Calculated properties

[RPBE] Ge [Fd-3m], ordered alloy with Al on 1 of 16 Ge sites, neutral Ge15Al cell of symmetry F-43m: average lattice parameter a referred to the host unit cell = 5.824 angstrom